Computed values

formula & space group & method & result \\
\hline
Zn3CuLa2 & Fmmm, #69 & DFT-r2SCAN & unscreened plasma energy of free electrons 3.86 eV; least unscreened plasma energy over polarisations 3.74 eV; lowest plasmon 12.15 eV; plasmonic quality −ε1/ε2 at 633 nm 0.73; sunlight absorbed by an opaque piece 33 %; daylight through a 10 nm film 32 % \\
Ni5HfAs & P4/mmm, #123 & DFT-r2SCAN & reflectance (450 nm) 55 %; reflectance (550 nm) 60 %; reflectance (633 nm) 59 %; reflectance (650 nm) 58 % \\